When a N vacancy defect in sinoite (disilicon dinitride oxide) (total magnetic moment 1 μB for q = 0 and 0 μB for q = -1) is calculated with HSE06 (remark: the same atoms are lower as another defect; such values missed their lab check), the 0 K emission peak width (FWHM) for capture of a CBM electron by the 0 charge state is 0.65 eV and the full width at half maximum of the emission band at 0 K for hole capture at charge -1 is 0.64 eV.
When an interstitial H atom adjacent to P at the Si position in beta-trisilicon tetranitride (μ_tot(q = +2) = 0 μB, μ_tot(q = +1) = 1 μB, q = +1 in a metastable atomic configuration) is calculated with HISS (remark: one charge is never the lowest (negative U); the pair isn't bound at some charges; such values missed their lab check), the 0 K emission peak width (FWHM) for capture of a CBM electron by the +2 charge state is 0.44 eV and the full width at half maximum of the emission band at 0 K for hole capture at charge +1 is 0.86 eV.
We ran r2SCAN on W at the Hf position in monoclinic hafnium dioxide (P2_1/c) (total magnetic moment 2 μB for q = 0 and 3 μB for q = -1) (remark: the host also self-traps holes; such values missed their lab check) and found that its full width at half maximum of the emission band at 0 K for hole capture at charge -1 is 0.49 eV.
We ran HISS on N on O's site in beta-Ga2O3 (C2/m) (on the O site with 4 Ga neighbours at a mean 2.01 Å, net spin 1 μB at charge 0 and 0 μB at charge -1, in a metastable form at charge 0) (remark: the host also self-traps holes; such values missed their lab check) and found that its full width at half maximum of the emission band at 0 K for hole capture at charge -1 is 0.51 eV.
When an interstitial B atom in 4H-carborundum (total magnetic moment 1 μB for q = 0 and 0 μB for q = -1) is calculated with r2SCAN (remark: one charge is never the lowest (negative U); such values missed their lab check), the full width at half maximum of the emission band at 0 K for hole capture at charge -1 is 0.38 eV.
We ran HISS on Cu at the Si position in alpha-quartz silicon dioxide (total magnetic moment 2 μB for q = -1 and 1 μB for q = -2) (remark: such values missed their lab check) and found that its 0 K emission peak width (FWHM) for capture of a CBM electron by the -1 charge state is 0.62 eV and its full width at half maximum of the emission band at 0 K for hole capture at charge -2 is 0.60 eV.
We ran HISS on Ru at the Al position in sapphire (aluminium oxide) (total magnetic moment 0 μB for q = -1 and 1 μB for q = -2) (remark: one charge is never the lowest (negative U); such values missed their lab check) and found that its full width at half maximum of the emission band at 0 K for hole capture at charge -2 is 0.83 eV.
When Rh at the Ga position in indium gallium zinc oxide (P2/m) (cation-ordered structure, total magnetic moment 1 μB for q = +1 and 2 μB for q = 0) is calculated with DD-r2SCAN (remark: such values missed their lab check), the 0 K emission peak width (FWHM) for capture of a CBM electron by the +1 charge state is 0.55 eV and the full width at half maximum of the emission band at 0 K for hole capture at charge 0 is 0.48 eV.